Simulation summary

Formula & Case & Method & Remark & Shortest Hf-O bond distance [Å] & Longest Hf–O bond length [Å] & Shortest Hf-F bond distance [Å] & Longest Hf–F bond length [Å] & Hf-H bond distance [Å] \\
\hline
fluorinated m-HfO$_2$($\bar{1}$11) at a coverage of 18.3 F atoms nm⁻² & surface Hf atom (bonded to 3 O, 4 F and H; 2.2 Å below the adsorbate-free surface's top heavy atom) beside intact adsorbed SiH3(NiPr2), surface concentration Γ = 0.76 nm⁻² & r²SCAN+rVV10 & the surface is metastable, as it has a lower form; a bond of the surface opens & 1.96 & 2.25 & 2.04 & 2.38 & 2.15 \\